wurtzite zinc oxide in P63mc, hexagonal, nearest-neighbor Na_Zn–S_O pair, charge 0, spin 1/2, about C3v symmetry, nucleus: Zn with 4 O at 1.98 Å, 3.15 Å from the atom with the most spin | HSE06 (remark: this charge is never the stable one) | CQ(⁶⁷Zn) 1.83 MHz | nuclear quadrupole coupling asymmetry η 0.00 | site spin magnetisation (Voronoi-cell integration) 0.000 electrons | PAW-sphere s spin population of the atom -0.002 electrons | site-projected net spin of p character (PAW sphere) -0.002 electrons | integrated d spin density inside the atomic PAW sphere 0.001 electrons